PBE gives Ta3Mo3C4 [P3m1] (-0.8% biaxial strain in the (0001) plane) a lattice constant a of 3.092 Å, a lattice constant c of 29.58 Å, a density of 11.92 g/cm³, a mean distance to the nearest neighbour of 2.155 Å, a shortest distance from C to its first shell of neighbours of 2.065 Å and a longest distance from C to its first shell of neighbours of 2.243 Å.